Calculations on KSi₃O₂N₃ (R3) with r²SCAN yield an enthalpy of formation of -1.7 eV/atom. With r²SCAN, we obtain for Zr₈FeIr₃ (C222) an enthalpy of formation of -0.5 eV/atom. When NiB (orthorhombic, Cmcm) is measured, the formation enthalpy is -46.4 kJ/mol (298 K). With r²SCAN, we obtain for NiB (Cmcm) (no spin) an enthalpy of formation of -0.2 eV/atom. When BaSO4 (Pnma) is measured, the formation enthalpy is -1446 kJ/mol, or -2.498 eV/atom (298 K). Calculations on BaSO₄ (P2₁/c) with HSE06 yield an enthalpy of formation of -2.3 eV/atom. Calculations on Ca₂MnSbO₆ (P2₁/c) with PBE yield an enthalpy of formation of -2.2 eV/atom. With PBE, we obtain for SrF (Fm-3m) an enthalpy of formation of -2.3 eV/atom. In the lab, Na2CrO4 (orthorhombic, Cmcm) shows a formation enthalpy of -1329 kJ/mol (298 K). Calculations on Na₂CrO₄ (Fd3̄m) with PBE+U yield an enthalpy of formation of -2.0 eV/atom. With r2SCAN+rVV10, we obtain for Ca₂AsBr (R3̄m) an enthalpy of formation of -1.8 eV/atom. Calculations on CuMnBr₄ (P2/m) with r2SCAN+U+rVV10 yield an enthalpy of formation of -0.8 eV/atom. Calculations on BaGa2GeS6 (P1) (no spin) with r2SCAN+rVV10 yield an enthalpy of formation of -1.1 eV/atom. Calculations on Lu3NiAl5 (P-62m) with r²SCAN yield an enthalpy of formation of -0.6 eV/atom. Calculations on TaRhSb (F4̄3m) with r²SCAN yield an enthalpy of formation of -0.3 eV/atom. Calculations on CuV₂O₄ (Fd3̄m) with PBE yield an enthalpy of formation of -1.9 eV/atom. Calculations on WFeB (Pnma) with r²SCAN yield an enthalpy of formation of -0.3 eV/atom. Calculations on KVTcO₅ (C2/c) with r2SCAN+U yield an enthalpy of formation of -2.2 eV/atom. Calculations on Li₆SrON₂ (P6̄m2) with r²SCAN yield an enthalpy of formation of -0.9 eV/atom.